DFT results

TM predicts that LaScPd$_{10}$Ge$_{4}$ [No. 12] has an average DOS within approximately ±0.4 eV of the Fermi level of 0.469 states/eV per atom.
HSE12s predicts that V6Cr2Mo3In [Immm] has an average DOS within approximately ±0.4 eV of the Fermi level of 0.584 states/eV per atom.
DFT (LDA) predicts that v$_{Mn}^{×}$ (14-fold site) in Mn$_{6}$BGe$_{2}$ [No. 189] (periodic cell with 27 atoms) has an average DOS within approximately ±0.4 eV of the Fermi level of 0.836 states/eV per atom, a spin polarisation in the vicinity of the Fermi level of -9.29 %, a total magnetization of the cell of 47.71 μ_B and a maximum local spin moment of 3.288 μ_B.
GFN1-xTB (tight binding) gives v$_{Se}^{×}$ (next to 3 W) in TaW$_{3}$S$_{4}$Se$_{4}$ [No. 25] (periodic cell with 24 atoms) an average DOS within approximately ±0.4 eV of the Fermi level of 0.368 states/eV per atom.
r2SCAN-L gives Ir$_{4}$PbGe$_{3}$ [No. 6] an average DOS within approximately ±0.4 eV of the Fermi level of 0.421 states/eV per atom.
hybrid DFT (HSE06) predicts that v$_{Mn}^{×}$ in ZrMnGa$_{5}$ [No. 123] (periodic cell with 28 atoms) has an average DOS within approximately ±0.4 eV of the Fermi level of 0.285 states/eV per atom, a spin polarisation in the vicinity of the Fermi level of 7.98 %, a total magnetization of the cell of 9.266 μ_B and a maximum local spin moment of 3.526 μ_B.
DFT (r2SCAN) gives Zr$_{6}$AlTe$_{2}$ [No. 157] an average DOS within approximately ±0.4 eV of the Fermi level of 0.728 states/eV per atom.
DFT (r2SCAN) gives Ge$_{i}^{×}$ in LaCoGe [No. 129] (periodic cell with 24 atoms) an average DOS within approximately ±0.4 eV of the Fermi level of 0.648 states/eV per atom, a spin polarisation in the vicinity of the Fermi level of 5.84 %, a total magnetization of the cell of 4.017 μ_B and a maximum local spin moment of 1.090 μ_B.
DFT (r2SCAN) gives Ta substituting for W in MgWRh2 [P4/mmm] (1 in 8) an average DOS within approximately ±0.4 eV of the Fermi level of 0.538 states/eV per atom.
mBEEF predicts that HfNb2B4 [Immm] has an average DOS within approximately ±0.4 eV of the Fermi level of 0.171 states/eV per atom.
hybrid DFT (HSE06) predicts that Ni$_{Co}$ (site 5 of 5) in FeCo$_{9}$ [No. 187] (11.1% Ni-doped) has an average DOS within approximately ±0.4 eV of the Fermi level of 0.286 states/eV per atom, a spin polarisation in the vicinity of the Fermi level of -22.62 %, a total magnetization of the cell of 19.43 μ_B and a maximum local spin moment of 3.136 μ_B.
DFT-PBEsol gives Al$_{Ni}$ in CuAl2-type Ta$_{2}$Ni (on 1 of 8 sublattice sites) an average DOS within approximately ±0.4 eV of the Fermi level of 0.913 states/eV per atom.
mBEEF gives MgNiSi [No. 139] an average DOS within approximately ±0.4 eV of the Fermi level of 0.483 states/eV per atom.
r2SCAN+SOC gives As$_{Si}$ (site 3 of 3) in Y$_{2}$Ir$_{3}$PtSi$_{4}$ [No. 21] (on 1 of 12 sublattice sites) an average DOS within approximately ±0.4 eV of the Fermi level of 0.417 states/eV per atom.
GFN1-xTB (tight binding) gives S$_{Se}^{×}$ (site 2 of 3) in TaW$_{3}$S$_{2}$Se$_{6}$ [No. 187] (periodic cell with 48 atoms) an average DOS within approximately ±0.4 eV of the Fermi level of 0.265 states/eV per atom.
hybrid DFT (HSE06) predicts that v$_{P}^{×}$ (next to 6 Hf and 3 Ti) in HfTiP [No. 157] (periodic cell with 27 atoms) has an average DOS within approximately ±0.4 eV of the Fermi level of 0.473 states/eV per atom.
DFT-PBEsol gives Re$_{Nb}$ in Cr3Si-type Nb$_{3}$Si (on 1 of 24 sublattice sites) an average DOS within approximately ±0.4 eV of the Fermi level of 0.985 states/eV per atom.
hybrid DFT (HSE06) predicts that Sn$_{Ru}^{×}$ in Ti$_{3}$Ru$_{2}$Sn$_{3}$ [No. 189] (periodic cell with 24 atoms) has an average DOS within approximately ±0.4 eV of the Fermi level of 0.449 states/eV per atom.
hybrid DFT (HSE06) gives v$_{Ga}^{×}$ (11-fold site) in YZnGa$_{5}$ [No. 123] (periodic cell with 28 atoms) an average DOS within approximately ±0.4 eV of the Fermi level of 0.304 states/eV per atom.
r2SCAN+SOC gives Y$_{2}$PdGa [No. 225] an average DOS within approximately ±0.4 eV of the Fermi level of 0.566 states/eV per atom.
DFT (r2SCAN) predicts that Zr$_{4}$GaC$_{3}$ [No. 194] has an average DOS within approximately ±0.4 eV of the Fermi level of 0.212 states/eV per atom.
r2SCAN+rVV10 gives a neutral Ni vacancy in PtNi2B [Cmcm] (24-atom cell) an average DOS within approximately ±0.4 eV of the Fermi level of 0.653 states/eV per atom.
DFT-PBEsol gives a neutral P interstitial in Ag8P [I4/mmm] (27-atom cell) an average DOS within approximately ±0.4 eV of the Fermi level of 0.273 states/eV per atom.
r2SCAN+rVV10 predicts that Ni$_{Cu}$ in HfPt$_{6}$Cu [No. 123] (on 1 of 4 sublattice sites) has an average DOS within approximately ±0.4 eV of the Fermi level of 0.733 states/eV per atom, a spin polarisation in the vicinity of the Fermi level of -1.31 % and a maximum local spin moment of 1.194 μ_B.
OFR2 gives Ti$_{2}$Co [No. 227] an average DOS within approximately ±0.4 eV of the Fermi level of 1.195 states/eV per atom.
DFT-PBEsol gives Ga substituting for Zn (next to 3 In and 6 La) in LaZnIn [P31m] (1 in 9) an average DOS within approximately ±0.4 eV of the Fermi level of 0.682 states/eV per atom.
DFT-PBEsol gives Ag$_{Ru}^{×}$ in RuAgCuO$_{4}$ [No. 74] (periodic cell with 28 atoms) an average DOS within approximately ±0.4 eV of the Fermi level of 0.519 states/eV per atom, a total magnetization of the cell of 0.000 μ_B, a maximum local spin moment of 0.000 μ_B and a spin polarisation in the vicinity of the Fermi level of -0.46 %.
TM predicts that Al$_{Ga}$ in Mg$_{2}$Pt$_{3}$Ga$_{2}$ [No. 166] (on 1 of 14 sublattice sites) has an average DOS within approximately ±0.4 eV of the Fermi level of 0.245 states/eV per atom.
mBEEF gives manganese mononitride [No. 225] (remark: not the ground state) an average DOS within approximately ±0.4 eV of the Fermi level of 0.514 states/eV per atom, a spin polarisation in the vicinity of the Fermi level of 3.95 % and a maximum local spin moment of 3.039 μ_B. When MnN (θ, tetragonally distorted rocksalt, I4/mmm) is measured, the ordered moment is 3.3 μB (for Mn, 298 K, neutron powder diffraction).
OFR2 gives v$_{P}^{×}$ in La$_{2}$Ni$_{2}$SbP [No. 187] (periodic cell with 24 atoms) an average DOS within approximately ±0.4 eV of the Fermi level of 0.631 states/eV per atom.
hybrid DFT (HSE06) gives TaMo7 [P4/mmm] an average DOS within approximately ±0.4 eV of the Fermi level of 0.396 states/eV per atom.
rev-vdW-DF2 gives Pd$_{Rh}$ in NbRhNi$_{4}$ [No. 216] (on 1 of 4 sublattice sites) an average DOS within approximately ±0.4 eV of the Fermi level of 1.100 states/eV per atom.